DFT results

At the DFT-PBEsol level, Nb$_{2}$Hf$_{2}$C$_{2}$PN [I4/mmm] (remark: doubtful: the cell and its end members may not have kept one structure) shows an energy of mixing from HfNbCN and HfNbCP in the P4/mmm structure of 56.90 meV/atom.